Crystal	Case	Theory	Remark	ν_anh (Morse estimate) [cm-1]
OH-terminated α-cristobalite SiO2(101) with 4.9 single Si-OH groups per nm²	band of the O-H stretch of weakly hydrogen-bonded OH bonded to Si (the higher in wavenumber of 2 such; 3 modes per cell) at the reacting site before the step O-H* + HfBr4 → O-HfBr3* + HBr, 1.6 nm² cell	r²SCAN+rVV10	such values missed their lab check in r2SCAN+rVV10; rough for a hydrogen-bonded group	3582